Computed values

AlN [F-43m], (110) surface, 10.8 Å film; DFT (PBE); electron affinity 2.89 eV; vs lab value: AlN (phase not stated): electron affinity = 1.9 eV (clean surface, approximate)
ordered In0.5Ga0.5Te, two-dimensional crystal; HSEsol (remark: doubtful); electron affinity 3.98 eV
α-Sn [Fd-3m], (110) surface, 9.4 Å film, hydrogen-capped; DFT (PBE); electron affinity 4.27 eV
hexagonal LaCl3(0001), film thickness 6.6 Å; r2SCAN meta-GGA; electron affinity 3.14 eV
zinc-blende CuCl(110) [No. 216], film thickness 7.5 Å; DFT (PBEsol); electron affinity 3.88 eV
monoclinic ordered WS0.5Se1.5 [No. 12], two-dimensional crystal, layer number N = 1; HSE06@PBE (remark: doubtful); electron affinity 3.05 eV
NaInS2 [R-3m], (11-20) surface, 5.7 Å film; HSE06@PBE; electron affinity 3.20 eV
Sb4SeTe5 [Cm], (010) surface, 4.2 Å film; DFT (PBEsol); electron affinity 3.62 eV
NbLiO3, (10-11)-cut slab, around 9 Å in thickness; DFT (PBE); electron affinity 3.64 eV
monoclinic ordered Hf0.5Zr0.5S2 [No. 12], two-dimensional crystal, thickness of 2 layers; vdW-DF-cx; electron affinity 5.36 eV
TiO2-B(100), film thickness 11.6 Å; DFT-LDA; electron affinity 5.02 eV; vs lab value: TiO2 (phase not stated): electron affinity = 4.1 eV (from conduction band minimum versus vacuum)
trigonal ordered ZnSe0.5Te0.5(11-20) [No. 156], film thickness 8.4 Å; DFT (PBE); electron affinity 3.70 eV